Crystal  System  Functional  Remark  Maximum F–W–O valence angle [deg]
gaseous WOF4⁺  doublet, cation of: tetrafluorooxotungsten  ωB97X-D3(BJ)  -  120
gaseous WF5(OtBu)⁺  doublet, cation of: (tert-butoxo)pentafluorotungsten  ωB97X-D3(BJ)  the ion is at best metastable  176